Computed values

ordered Al0.875Ga0.125 in Fm-3m; PET-OMat-S (machine-learned potential); volume 17 Å³/atom
InGaSeTe in P3m1, nanosheet, 2 layers thick; PBE+D3(BJ); ionization potential 5.0 eV
ordered Si0.75Ge0.25 in P-4m2; SCAN; highest zone-centre vibration of the computed cell 497.6 cm⁻¹; energy of mixing from Ge and Si in the Fd-3m structure 16.82 meV/atom
Hf2Ta3(100) slab in C2/m, slab thickness = 13.8 Å; rev-vdW-DF2; density of states within about 0.2 eV of the Fermi level 1.262 states/eV per atom
InGaSe2 in P-3m1, sheet, 2 layers; PBE0@PBE; ionization potential 6.4 eV
inverse Heusler Mn2CoSi(110) slab, slab thickness = 7.9 Å; r²SCAN; magnetic moment 2.0 μB/atom
NbWO4 in Cmmm, (100) surface, 3.5 Å film; PBE; surface energy 1.3 J/m2
Nb2TaCN2(110) slab in I4mm, slab thickness = 6.6 Å; LDA (remark: doubtful: it includes the strain energy of another functional's geometry); surface energy 1.8 J/m2
ordered Ge0.5Si0.5O2 in P21/c, Cr-on-Ge substitution, site fraction 1/8; HSE06; computed gap between filled and empty levels 1.898 eV; net spin moment of the cell 2 μB; largest spin moment on one atom 1.723 μB
HgSnCO in R3m, neutral vacant C site, 64-atom supercell, elemental reference states; PBE; formation energy 0.0 eV
HgZn3S2Se2 in Cm; WC (remark: doubtful: it includes the strain energy of another functional's geometry); formation energy -0.6 eV/atom
In4Ga4P2Sb3As3 in C2; PBE; energy of mixing from In2Ga2PAs3 and In2Ga2PSb3 in the Pmm2 structure 10.49 meV/atom
SrCaPbTiO6 in I-4; PBEsol; electron effective mass 0.42 m_e
ordered Sn0.5Ge0.5 in R-3m; PBEsol (remark: doubtful: it includes the strain energy of another functional's geometry); formation energy 0.0 eV/atom
ScAg2(001) slab in I4/mmm, slab thickness = 4.5 Å; optB88-vdW; density of states within about 0.2 eV of the Fermi level 0.831 states/eV per atom
In4AsP3 in P-43m; PET-OMat-S (machine-learned potential); formation energy -0.2 eV/atom
Hf3C2N(001) slab in I4/mmm, slab thickness = 6.9 Å; PBE (remark: doubtful: it includes the strain energy of another functional's geometry); surface energy 1.8 J/m2
K3TaNb2O9 in P4mm, neutral vacant K site (site 1 of 3), 30-atom supercell, elemental reference states; SevenNet-l3i5 (machine-learned potential); formation energy 4.0 eV
1T-TiSe2 in P-3m1, sheet, 5 layers; r²SCAN; work function 5.5 eV
GaBNSb(11-20) slab in P3m1, slab thickness = 3.4 Å; PBE; computed band gap 1.5 eV
Al3InSb4 in Pm-3m; PBEsol (remark: doubtful: the cell and its end members may not have kept one structure); energy of mixing from InSb and AlSb in the Fm-3m structure 25.02 meV/atom
KNi2Se2(100) slab in I4/mmm, slab thickness = 7.7 Å; r²SCAN; density of states within about 0.2 eV of the Fermi level 0.965 states/eV per atom
α-quartz SiO2 in P3121, (0001) surface, 5.5 Å film; PW91; ionization potential 8.3 eV [measured: SiO2 (amorphous): ionisation energy 9.4 eV]
Al2Se3 in Cc; PBEsol; lattice constant a 11.67 Å; lattice constant b 6.702 Å; lattice constant c 7.326 Å; β of the conventional cell 121.0 °